crystal & system & method & remark & result \\
\hline
interstitial hydrogen in amorphous indium gallium zinc oxide (In:Ga:Zn = 1:2:1) & S1 (171-atom structural model) & HISS + transition-state theory with r2SCAN prefactors & a learned potential made the glass; the activation energy is too high, to judge by measurements & log10 of the diffusion prefactor in cm²/s (charge +1, 100 to 400 °C) -1.6 \\
interstitial H in non-crystalline Ga-Zn oxide of metal ratio Ga:Zn = 1:1 & S3 (162-atom structural model) & HSE06 (relaxed in HSE06) + transition-state theory with r2SCAN prefactors & a learned potential made the glass; the activation energy is too high, to judge by measurements & log10 of the diffusion prefactor in cm²/s (charge +1, 100 to 400 °C) -0.3 \\
oxygen vacancy in amorphous Ga–Zn–O (Ga:Zn = 1:5) & S4 (150-atom structural model) & HISS + transition-state theory with r2SCAN prefactors & a learned potential made the glass; not checked against measurements & log10 of the diffusion prefactor in cm²/s (charge +2, 100 to 400 °C) -0.6 \\
V_O in low-density a-InGaZnO4 (5.53 g/cm³) & S3 (168-atom structural model) & HISS + transition-state theory with r2SCAN prefactors & a learned potential made the glass; not checked against measurements; corrected for the glass's own relaxation & log10 of the diffusion prefactor in cm²/s (charge +2, 100 to 400 °C) 0.5 \\
missing oxygen atom in amorphous In-Ga-Zn oxide with In, Ga and Zn in the atomic ratio 3:2:1 & S1 (174-atom structural model) & HSE06 (relaxed in HSE06) + transition-state theory with r2SCAN prefactors & a learned potential made the glass; not checked against measurements & log10 of the diffusion prefactor in cm²/s (charge +2, 100 to 400 °C) -0.1 \\
an O vacancy in amorphous In-Ga-Zn oxide (In:Ga:Zn = 4:2:3) & 168-atom sample no. 6 & r2SCAN + transition-state theory & a learned potential made the glass; not checked against measurements; corrected for the glass's own relaxation & log10 of the diffusion prefactor in cm²/s (charge +2, 100 to 400 °C) -1.6 \\
interstitial hydrogen in amorphous indium gallium zinc oxide (In:Ga:Zn = 10:1:1) & S1 (177-atom structural model) & r2SCAN + transition-state theory & a learned potential made the glass; the activation energy is too high, to judge by measurements & log10 of the diffusion prefactor in cm²/s (charge +1, 100 to 400 °C) -0.7 \\
interstitial hydrogen in amorphous indium gallium zinc oxide (In:Ga:Zn = 2:1:1) & S4 (171-atom structural model) & HISS + transition-state theory with r2SCAN prefactors & a learned potential made the glass; the activation energy is too high, to judge by measurements & log10 of the diffusion prefactor in cm²/s (charge +1, 100 to 400 °C) -2.1 \\
interstitial H in amorphous Ga-Zn oxide (Ga:Zn = 2:1) & 168-atom sample no. 1 & r2SCAN + transition-state theory & a learned potential made the glass; the activation energy is too high, to judge by measurements & log10 of the diffusion prefactor in cm²/s (charge +1, 100 to 400 °C) -1.6 \\